Computed values

## underdense amorphous InGaZnO₄ of density 5.53 g/cm³, O atom (bonded to 1 In, 1 Ga and 1 Zn; 3.66 Å from the defect) at an O vacancy (charge 0; the missing O was bonded to 1 Ga and 2 Zn; nearest metals Ga at 1.4 Å, Zn at 1.8 Å, Ga at 2.9 Å, Zn at 3.1 Å and Ga at 3.8 Å)
DFT (r2SCAN) results
remark: not checked against measurements; a learned potential made the glass; with the core hole its sign may differ
initial-state O 1s binding-energy shift (relative to its element's mean in the defect-free film): -0.35 eV
initial-state O 1s binding-energy shift (relative to the same atom without the defect): 0.19 eV